## InSbTe$_2$ [R$\bar{3}$m], (10$\bar{1}$0) slab, 6.4 Å film
HSE06 results
ionisation energy: 4.90 eV